Computed values

Calculations on the interface of Al0.875Ga0.125P0.9375Sb0.0625 with Al0.5Ga0.5As, pseudomorphic on GaAs(001) with HSE06 + SOC yield an electron barrier from the first layer into the second of 0.613 eV, a hole barrier from the first layer into the second of -0.324 eV, a theoretical first layer's gap of 1.668 eV and a theoretical second layer's gap of 1.956 eV.